First-principles data

- Zr5InPb3 (P6_3/mcm, hexagonal), r2SCAN-relaxed structure: r²SCAN with spin–orbit coupling + Boltzmann transport with a constant mean free path (remark: the same calculation in r2SCAN missed its lab check; so anisotropic that a polycrystal's value can lie far from the mean) ordinary Hall coefficient R0 at 295 K in a weak field parallel to a (negative for electron-like carriers) -1.72 ×10⁻¹⁰ m³/C, low-field ordinary Hall coeff. (295 K, B ∥ c, n-type negative) -4.73 ×10⁻¹⁰ m³/C, ordinary Hall coefficient R0 in the weak-field limit at 295 K, averaged over directions (negative for electron-like carriers) -2.72 ×10⁻¹⁰ m³/C
- LaIn3 (Pm-3m, cubic), r2SCAN-relaxed structure: HSE06 + Boltzmann transport with a constant relaxation time (remark: the same calculation in r2SCAN missed its lab check on Hall coefficients for a constant mean free path; the mean Hall coefficient's sign depends on the scattering that is assumed) ordinary low-field Hall coefficient RH at 295 K (negative for electrons) -3.31 ×10⁻¹⁰ m³/C
- MoAl4 (Cm), r2SCAN structure, axes c < a < b: HSE06 + Boltzmann transport with a constant mean free path (remark: the same calculation in r2SCAN missed its lab check; the mean Hall coefficient's sign depends on the scattering that is assumed; so anisotropic that a polycrystal's value can lie far from the mean) ordinary Hall coefficient R0 in the weak-field limit at 295 K, averaged over directions (negative for electron-like carriers) 5.50 ×10⁻¹⁰ m³/C
- Li2RhAl (F-43m, cubic), r2SCAN-relaxed structure: r²SCAN + Boltzmann transport with a constant mean free path (remark: this method missed its lab check; the mean Hall coefficient's sign depends on the scattering that is assumed; the bands' parts of the mean Hall coefficient nearly cancel, so unequal scattering could change even its sign) ordinary low-field Hall coefficient RH at 295 K (negative for electrons) -0.237 ×10⁻¹⁰ m³/C
- CaGaSn (P63/mmc), r2SCAN structure: PBEsol + Boltzmann transport with a constant relaxation time (remark: the same calculation in r2SCAN missed its lab check on Hall coefficients for a constant mean free path; a component's sign depends on the scattering that is assumed) ordinary Hall coefficient R0 at 295 K in a weak field parallel to a (negative for electron-like carriers) -7.38 ×10⁻¹⁰ m³/C, low-field ordinary Hall coeff. (295 K, B ∥ c, n-type negative) -8.46 ×10⁻¹⁰ m³/C, ordinary Hall coefficient R0 in the weak-field limit at 295 K, averaged over directions (negative for electron-like carriers) -7.74 ×10⁻¹⁰ m³/C
- Nb3Al2N (P4_132, cubic), r2SCAN-relaxed structure: r²SCAN + Boltzmann transport with a constant mean free path (remark: this method missed its lab check) ordinary low-field Hall coefficient RH at 295 K (negative for electrons) 13.5 ×10⁻¹⁰ m³/C
- Pd5InSe (P4/mmm, tetragonal), r2SCAN-relaxed structure: r²SCAN with spin–orbit coupling + Boltzmann transport with a constant relaxation time (remark: the same calculation in r2SCAN missed its lab check on Hall coefficients for a constant mean free path) ordinary Hall coefficient R0 at 295 K in a weak field parallel to a (negative for electron-like carriers) -0.478 ×10⁻¹⁰ m³/C, low-field ordinary Hall coeff. (295 K, B ∥ c, n-type negative) -2.27 ×10⁻¹⁰ m³/C, ordinary Hall coefficient R0 in the weak-field limit at 295 K, averaged over directions (negative for electron-like carriers) -1.08 ×10⁻¹⁰ m³/C
- YZn3 (Pnma, orthorhombic), r2SCAN-relaxed structure, b < a < c: r²SCAN + Boltzmann transport with a constant mean free path (remark: this method missed its lab check) ordinary Hall coefficient R0 at 295 K in a weak field parallel to a (negative for electron-like carriers) 2.19 ×10⁻¹⁰ m³/C, low-field Hall coefficient R0 for H ∥ b at T = 295 K 1.89 ×10⁻¹⁰ m³/C, low-field ordinary Hall coeff. (295 K, B ∥ c, n-type negative) 5.82 ×10⁻¹⁰ m³/C, ordinary Hall coefficient R0 in the weak-field limit at 295 K, averaged over directions (negative for electron-like carriers) 3.30 ×10⁻¹⁰ m³/C
- LiPd2Tl (I4/mmm, tetragonal), r2SCAN-relaxed structure: LAK + Boltzmann transport with a constant mean free path (remark: the same calculation in r2SCAN missed its lab check; the mean Hall coefficient's sign depends on the scattering that is assumed; so anisotropic that a polycrystal's value can lie far from the mean) ordinary Hall coefficient R0 at 295 K in a weak field parallel to a (negative for electron-like carriers) -0.936 ×10⁻¹⁰ m³/C, low-field ordinary Hall coeff. (295 K, B ∥ c, n-type negative) 1.64 ×10⁻¹⁰ m³/C, ordinary Hall coefficient R0 in the weak-field limit at 295 K, averaged over directions (negative for electron-like carriers) -0.079 ×10⁻¹⁰ m³/C
- LaRu4B4 (P42/n), r2SCAN structure: HSE06 + Boltzmann transport with a constant mean free path (remark: the same calculation in r2SCAN missed its lab check) ordinary Hall coefficient R0 at 295 K in a weak field parallel to a (negative for electron-like carriers) 7.02 ×10⁻¹⁰ m³/C, low-field ordinary Hall coeff. (295 K, B ∥ c, n-type negative) 5.72 ×10⁻¹⁰ m³/C, ordinary Hall coefficient R0 in the weak-field limit at 295 K, averaged over directions (negative for electron-like carriers) 6.59 ×10⁻¹⁰ m³/C
- Al4Ca (I4/mmm, tetragonal), r2SCAN-relaxed structure: PBEsol + Boltzmann transport with a constant mean free path (remark: the same calculation in r2SCAN missed its lab check; the mean Hall coefficient's sign depends on the scattering that is assumed; so anisotropic that a polycrystal's value can lie far from the mean) ordinary Hall coefficient R0 at 295 K in a weak field parallel to a (negative for electron-like carriers) -4.82 ×10⁻¹⁰ m³/C, low-field ordinary Hall coeff. (295 K, B ∥ c, n-type negative) -2.47 ×10⁻¹⁰ m³/C, ordinary Hall coefficient R0 in the weak-field limit at 295 K, averaged over directions (negative for electron-like carriers) -4.04 ×10⁻¹⁰ m³/C
- B11 TiAu (P4/nmm, tetragonal), r2SCAN-relaxed structure: PBEsol + Boltzmann transport with a constant relaxation time (remark: the same calculation in r2SCAN missed its lab check on Hall coefficients for a constant mean free path; so anisotropic that a polycrystal's value can lie far from the mean) ordinary Hall coefficient R0 at 295 K in a weak field parallel to a (negative for electron-like carriers) -0.048 ×10⁻¹⁰ m³/C, low-field ordinary Hall coeff. (295 K, B ∥ c, n-type negative) 1.33 ×10⁻¹⁰ m³/C, ordinary Hall coefficient R0 in the weak-field limit at 295 K, averaged over directions (negative for electron-like carriers) 0.413 ×10⁻¹⁰ m³/C
- BiReO4 (Cmcm, orthorhombic), crystal structure from r2SCAN, cell edges a, c, b in order of increasing length: HSE06 + Boltzmann transport with a constant mean free path (remark: the same calculation in r2SCAN missed its lab check; the mean Hall coefficient's sign depends on the scattering that is assumed; so anisotropic that a polycrystal's value can lie far from the mean; numerically unsure, as it hardly conducts in one direction) ordinary Hall coefficient R0 at 295 K in a weak field parallel to a (negative for electron-like carriers) -0.050 ×10⁻¹⁰ m³/C, low-field Hall coefficient R0 for H ∥ b at T = 295 K 0.006 ×10⁻¹⁰ m³/C, low-field ordinary Hall coeff. (295 K, B ∥ c, n-type negative) -0.672 ×10⁻¹⁰ m³/C, ordinary Hall coefficient R0 in the weak-field limit at 295 K, averaged over directions (negative for electron-like carriers) -0.239 ×10⁻¹⁰ m³/C
- Th3P4-type La3Se4, r2SCAN-relaxed structure: PBEsol + Boltzmann transport with a constant relaxation time (remark: the same calculation in r2SCAN missed its lab check on Hall coefficients for a constant mean free path; without dispersion, so weakly bound layers or chains may lie too far apart) ordinary low-field Hall coefficient RH at 295 K (negative for electrons) -12.6 ×10⁻¹⁰ m³/C
- RbTe6 (C2/c, monoclinic), r2SCAN-relaxed structure, b < a < c: r²SCAN + Boltzmann transport with a constant relaxation time (remark: this method missed its lab check on Hall coefficients for a constant mean free path; without dispersion, so weakly bound layers or chains may lie too far apart; so anisotropic that a polycrystal's value can lie far from the mean; numerically unsure, as it hardly conducts in one direction) ordinary Hall coefficient R0 in the weak-field limit at 295 K, averaged over directions (negative for electron-like carriers) 51.9 ×10⁻¹⁰ m³/C
- Rh6Sn4B (P63/mmc), r2SCAN structure: r²SCAN with spin–orbit coupling + Boltzmann transport with a constant mean free path (remark: the same calculation in r2SCAN missed its lab check; a component's sign depends on the scattering that is assumed; so anisotropic that a polycrystal's value can lie far from the mean) ordinary Hall coefficient R0 at 295 K in a weak field parallel to a (negative for electron-like carriers) 9.03 ×10⁻¹⁰ m³/C, low-field ordinary Hall coeff. (295 K, B ∥ c, n-type negative) 2.26 ×10⁻¹⁰ m³/C, ordinary Hall coefficient R0 in the weak-field limit at 295 K, averaged over directions (negative for electron-like carriers) 6.77 ×10⁻¹⁰ m³/C
- LaMo6S8 (R-3), r2SCAN structure: PBEsol + Boltzmann transport with a constant mean free path (remark: the same calculation in r2SCAN missed its lab check; so anisotropic that a polycrystal's value can lie far from the mean) ordinary Hall coefficient R0 at 295 K in a weak field parallel to a (negative for electron-like carriers) 7.52 ×10⁻¹⁰ m³/C, low-field ordinary Hall coeff. (295 K, B ∥ c, n-type negative) 30.3 ×10⁻¹⁰ m³/C, ordinary Hall coefficient R0 in the weak-field limit at 295 K, averaged over directions (negative for electron-like carriers) 15.1 ×10⁻¹⁰ m³/C
- Ca3Ga5 (Cmcm, orthorhombic), r²SCAN geometry, a < b < c setting: LAK + Boltzmann transport with a constant mean free path (remark: the same calculation in r2SCAN missed its lab check; so anisotropic that a polycrystal's value can lie far from the mean) ordinary Hall coefficient R0 at 295 K in a weak field parallel to a (negative for electron-like carriers) -1.50 ×10⁻¹⁰ m³/C, low-field Hall coefficient R0 for H ∥ b at T = 295 K 8.17 ×10⁻¹⁰ m³/C, low-field ordinary Hall coeff. (295 K, B ∥ c, n-type negative) 7.18 ×10⁻¹⁰ m³/C, ordinary Hall coefficient R0 in the weak-field limit at 295 K, averaged over directions (negative for electron-like carriers) 4.62 ×10⁻¹⁰ m³/C
- gamma′-Cu3Al, crystal structure from r2SCAN, cell edges a, c, b in order of increasing length: r²SCAN + Boltzmann transport with a constant mean free path (remark: this method missed its lab check) ordinary Hall coefficient R0 at 295 K in a weak field parallel to a (negative for electron-like carriers) 0.584 ×10⁻¹⁰ m³/C, low-field Hall coefficient R0 for H ∥ b at T = 295 K 0.454 ×10⁻¹⁰ m³/C, low-field ordinary Hall coeff. (295 K, B ∥ c, n-type negative) 0.406 ×10⁻¹⁰ m³/C, ordinary Hall coefficient R0 in the weak-field limit at 295 K, averaged over directions (negative for electron-like carriers) 0.481 ×10⁻¹⁰ m³/C
- YMgCu4 (F-43m, cubic), r2SCAN-relaxed structure: PBEsol + Boltzmann transport with a constant mean free path (remark: the same calculation in r2SCAN missed its lab check) ordinary low-field Hall coefficient RH at 295 K (negative for electrons) -0.867 ×10⁻¹⁰ m³/C
- B19 WIr, cell setting with b < a < c: r²SCAN + Boltzmann transport with electron-phonon scattering (remark: this method missed its lab check on Hall coefficients for a constant mean free path) ordinary Hall coefficient R0 at 295 K in a weak field parallel to a (negative for electron-like carriers) 3.01 ×10⁻¹⁰ m³/C, low-field Hall coefficient R0 for H ∥ b at T = 295 K 3.63 ×10⁻¹⁰ m³/C, low-field ordinary Hall coeff. (295 K, B ∥ c, n-type negative) 2.21 ×10⁻¹⁰ m³/C, ordinary Hall coefficient R0 in the weak-field limit at 295 K, averaged over directions (negative for electron-like carriers) 2.95 ×10⁻¹⁰ m³/C, Hall mobility μH limited by electron-phonon scattering (T = 295 K, from orientationally averaged quantities) 25 cm²/(V s)
- Ca6Ag16N (Im-3m), r2SCAN structure: r²SCAN with spin–orbit coupling + Boltzmann transport with a constant relaxation time (remark: the same calculation in r2SCAN missed its lab check on Hall coefficients for a constant mean free path; the mean Hall coefficient's sign depends on the scattering that is assumed) ordinary low-field Hall coefficient RH at 295 K (negative for electrons) -0.338 ×10⁻¹⁰ m³/C
- SrCu2As2 (I4/mmm, tetragonal), r2SCAN-relaxed structure: r²SCAN + Boltzmann transport with a constant mean free path (remark: this method missed its lab check) ordinary Hall coefficient R0 at 295 K in a weak field parallel to a (negative for electron-like carriers) 5.51 ×10⁻¹⁰ m³/C, low-field ordinary Hall coeff. (295 K, B ∥ c, n-type negative) 0.309 ×10⁻¹⁰ m³/C, ordinary Hall coefficient R0 in the weak-field limit at 295 K, averaged over directions (negative for electron-like carriers) 3.78 ×10⁻¹⁰ m³/C
- C14 Laves phase KNa2, r2SCAN-relaxed structure: PBEsol + Boltzmann transport with a constant mean free path (remark: the same calculation in r2SCAN missed its lab check; a lower, magnetic state may exist) ordinary Hall coefficient R0 at 295 K in a weak field parallel to a (negative for electron-like carriers) -4.09 ×10⁻¹⁰ m³/C, low-field ordinary Hall coeff. (295 K, B ∥ c, n-type negative) -2.31 ×10⁻¹⁰ m³/C, ordinary Hall coefficient R0 in the weak-field limit at 295 K, averaged over directions (negative for electron-like carriers) -3.50 ×10⁻¹⁰ m³/C
- AlB2-type LuB2 (P6/mmm), r2SCAN structure: HSE06 + Boltzmann transport with a constant mean free path (remark: the same calculation in r2SCAN missed its lab check) ordinary Hall coefficient R0 at 295 K in a weak field parallel to a (negative for electron-like carriers) 0.286 ×10⁻¹⁰ m³/C, low-field ordinary Hall coeff. (295 K, B ∥ c, n-type negative) -1.27 ×10⁻¹⁰ m³/C, ordinary Hall coefficient R0 in the weak-field limit at 295 K, averaged over directions (negative for electron-like carriers) -0.233 ×10⁻¹⁰ m³/C
- Y3AlC3 (Pmma, orthorhombic), r2SCAN-relaxed structure, b < a < c: r²SCAN with spin–orbit coupling + Boltzmann transport with a constant mean free path (remark: the same calculation in r2SCAN missed its lab check; without dispersion, so weakly bound layers or chains may lie too far apart; the mean Hall coefficient's sign depends on the scattering that is assumed; so anisotropic that a polycrystal's value can lie far from the mean) ordinary Hall coefficient R0 at 295 K in a weak field parallel to a (negative for electron-like carriers) 4.83 ×10⁻¹⁰ m³/C, low-field Hall coefficient R0 for H ∥ b at T = 295 K -0.396 ×10⁻¹⁰ m³/C, low-field ordinary Hall coeff. (295 K, B ∥ c, n-type negative) 0.365 ×10⁻¹⁰ m³/C, ordinary Hall coefficient R0 in the weak-field limit at 295 K, averaged over directions (negative for electron-like carriers) 1.60 ×10⁻¹⁰ m³/C
- Ni13In9 (C2/m, monoclinic), relaxed using the r2SCAN functional, b the shortest axis and a the longest: HSE06 + Boltzmann transport with a constant relaxation time (remark: the same calculation in r2SCAN missed its lab check on Hall coefficients for a constant mean free path) ordinary Hall coefficient R0 in the weak-field limit at 295 K, averaged over directions (negative for electron-like carriers) -0.760 ×10⁻¹⁰ m³/C
- Sc2MgGa2 (P4/mbm, tetragonal), r2SCAN-relaxed structure: PBEsol + Boltzmann transport with a constant relaxation time (remark: the same calculation in r2SCAN missed its lab check on Hall coefficients for a constant mean free path) ordinary Hall coefficient R0 at 295 K in a weak field parallel to a (negative for electron-like carriers) 2.82 ×10⁻¹⁰ m³/C, low-field ordinary Hall coeff. (295 K, B ∥ c, n-type negative) -0.879 ×10⁻¹⁰ m³/C, ordinary Hall coefficient R0 in the weak-field limit at 295 K, averaged over directions (negative for electron-like carriers) 1.59 ×10⁻¹⁰ m³/C
- WGe2 (Pnma, orthorhombic), r2SCAN-relaxed structure, b < a < c: r²SCAN with spin–orbit coupling + Boltzmann transport with a constant mean free path (remark: the same calculation in r2SCAN missed its lab check; a component's sign depends on the scattering that is assumed) ordinary Hall coefficient R0 at 295 K in a weak field parallel to a (negative for electron-like carriers) 35.1 ×10⁻¹⁰ m³/C, low-field Hall coefficient R0 for H ∥ b at T = 295 K -44.5 ×10⁻¹⁰ m³/C, low-field ordinary Hall coeff. (295 K, B ∥ c, n-type negative) 8.81 ×10⁻¹⁰ m³/C, ordinary Hall coefficient R0 in the weak-field limit at 295 K, averaged over directions (negative for electron-like carriers) -0.181 ×10⁻¹⁰ m³/C
- hcp Sr (P63/mmc), r2SCAN structure: r²SCAN with spin–orbit coupling + Boltzmann transport with a constant mean free path (remark: the same calculation in r2SCAN missed its lab check) ordinary Hall coefficient R0 at 295 K in a weak field parallel to a (negative for electron-like carriers) 6.09 ×10⁻¹⁰ m³/C, low-field ordinary Hall coeff. (295 K, B ∥ c, n-type negative) 22.8 ×10⁻¹⁰ m³/C, ordinary Hall coefficient R0 in the weak-field limit at 295 K, averaged over directions (negative for electron-like carriers) 11.7 ×10⁻¹⁰ m³/C
- CaHg3 (P63/mmc), r2SCAN structure: LAK + Boltzmann transport with a constant relaxation time (remark: the same calculation in r2SCAN missed its lab check on Hall coefficients for a constant mean free path; a component's sign depends on the scattering that is assumed) ordinary Hall coefficient R0 at 295 K in a weak field parallel to a (negative for electron-like carriers) -1.50 ×10⁻¹⁰ m³/C, low-field ordinary Hall coeff. (295 K, B ∥ c, n-type negative) -0.093 ×10⁻¹⁰ m³/C, ordinary Hall coefficient R0 in the weak-field limit at 295 K, averaged over directions (negative for electron-like carriers) -1.03 ×10⁻¹⁰ m³/C
- Mg3In (P6_3/mmc, hexagonal), r2SCAN-relaxed structure: HSE06 + Boltzmann transport with a constant relaxation time (remark: the same calculation in r2SCAN missed its lab check on Hall coefficients for a constant mean free path; the mean Hall coefficient's sign depends on the scattering that is assumed) ordinary Hall coefficient R0 at 295 K in a weak field parallel to a (negative for electron-like carriers) -0.171 ×10⁻¹⁰ m³/C, low-field ordinary Hall coeff. (295 K, B ∥ c, n-type negative) -0.982 ×10⁻¹⁰ m³/C, ordinary Hall coefficient R0 in the weak-field limit at 295 K, averaged over directions (negative for electron-like carriers) -0.441 ×10⁻¹⁰ m³/C